Calculated properties

Calculations on the (100) surface of PtB (space group I4/mmm) (7.6 Å film) with r²SCAN yield a surface energy of 2.15 J/m2. With r²SCAN, we obtain for a substitutional Sn impurity at the Sb site (next to 6 Zr) in Bi1 Hf1 Sb1 Zr1 (space group P-3m1) (1 in every 8 substituted) a density of states within about 0.4 eV of the Fermi level of 0.404 states/eV per atom.